DFT results

Q: What does SevenNet-0 (machine-learned potential) give for HfGe₅N₈ (F4̄3m)?
A: The G_VRH is 79.97 GPa, the isotropic Young's modulus in the Voigt–Reuss–Hill (VRH) scheme is 214.7 GPa, the frequency of the highest optical mode at Γ in the computed cell is 891.1 1/cm, the mixing energy relative to Ge₃N₄ and Hf₃N₄ in the Fd3̄m structure is 71.92 meV/atom, the ν_VRH is 0.342 and the polycrystalline longitudinal sound velocity is 6.842 km s⁻¹.

Q: What does PET-OMAD-S (machine-learned potential) give for Au₂IrAg₃ (P4/mmm)?
A: The G_VRH is 45.09 GPa, the isotropic Young's modulus in the Voigt–Reuss–Hill (VRH) scheme is 123.6 GPa, the C11 is 258.2 GPa, the C12 is 109.2 GPa, the C13 is 130.0 GPa and the C33 is 186.0 GPa.

Task: estimate the PET-OMAD-S (machine-learned potential) result for Cd₇S₅Se₂ (R3m).
Answer: G_VRH 16.11 GPa, isotropic Young's modulus in the Voigt–Reuss–Hill (VRH) scheme 44.22 GPa, C11 84.77 GPa, C12 46.80 GPa, C13 41.41 GPa and C33 90.24 GPa

Q: What does MACE-MPA-0 (machine-learned potential) give for Al₂Zn₃S₅Se (R3)?
A: The G_VRH is 25.65 GPa, the isotropic Young's modulus in the Voigt–Reuss–Hill (VRH) scheme is 65.70 GPa, the C11 is 81.45 GPa, the C12 is 34.44 GPa, the C13 is 28.01 GPa and the C33 is 106.9 GPa.

Task: estimate the PBEsol result for HgZn3SeTe3 (Pmm2).
Answer: G_VRH 21.63 GPa, isotropic Young's modulus in the Voigt–Reuss–Hill (VRH) scheme 56.76 GPa, ν_VRH 0.312, polycrystalline longitudinal sound velocity 3.518 km s⁻¹ and isotropic aggregate VS 1.839 km s⁻¹

Q: What does PET-OMat-S (machine-learned potential) give for Ba3La3AlGa2Si3 (C2)?
A: The G_VRH is 12.92 GPa, the isotropic Young's modulus in the Voigt–Reuss–Hill (VRH) scheme is 34.09 GPa, the ν_VRH is 0.319, the polycrystalline longitudinal sound velocity is 3.147 km s⁻¹, the isotropic aggregate VS is 1.624 km s⁻¹ and the Debye temperature from elastic constants is 173.3 K.

Task: estimate the SevenNet-0 (machine-learned potential) result for MgBaGe (Pnma).
Answer: G_VRH 10.01 GPa, isotropic Young's modulus in the Voigt–Reuss–Hill (VRH) scheme 26.59 GPa, ν_VRH 0.328, polycrystalline longitudinal sound velocity 2.984 km s⁻¹, isotropic aggregate VS 1.510 km s⁻¹ and Debye temperature from elastic constants 163.0 K

Task: estimate the SevenNet-0 (machine-learned potential) result for ZnLaSn (I4/mmm).
Answer: G_VRH 18.14 GPa, isotropic Young's modulus in the Voigt–Reuss–Hill (VRH) scheme 48.82 GPa, C11 82.30 GPa, C12 45.31 GPa, C13 36.98 GPa and C33 74.01 GPa

Q: What does SevenNet-l3i5 (machine-learned potential) give for AlAgRb₂I₆ (Fm3̄m)?
A: The G_VRH is 6.97 GPa, the isotropic Young's modulus in the Voigt–Reuss–Hill (VRH) scheme is 18.64 GPa, the C11 is 29.54 GPa, the C12 is 13.87 GPa, the C44 is 6.45 GPa and the ν_VRH is 0.337.

Task: estimate the PET-OMAD-S (machine-learned potential) result for Zr₃As₄ (I4̄3d).
Answer: G_VRH 60.52 GPa, isotropic Young's modulus in the Voigt–Reuss–Hill (VRH) scheme 155.7 GPa, C11 213.3 GPa, C12 75.83 GPa, C44 55.60 GPa and frequency of the highest optical mode at Γ in the computed cell 216.9 1/cm

Task: estimate the PBEsol result for Cd₃BeS₂Te₂ (R3m).
Answer: G_VRH 18.05 GPa, isotropic Young's modulus in the Voigt–Reuss–Hill (VRH) scheme 48.66 GPa, C11 79.25 GPa, C12 37.69 GPa, C13 36.80 GPa and C33 101.5 GPa

Q: What does MACE-MPA-0 (machine-learned potential) give for BeCuAgSiS4 (I-4)?
A: The G_VRH is 26.38 GPa, the isotropic Young's modulus in the Voigt–Reuss–Hill (VRH) scheme is 70.62 GPa, the frequency of the highest optical mode at Γ in the computed cell is 500.4 1/cm, the mixing energy relative to BeCu₂SiS₄ and BeAg₂SiS₄ in the I4̄2m structure is 21.63 meV/atom, the ν_VRH is 0.338 and the polycrystalline longitudinal sound velocity is 5.309 km s⁻¹.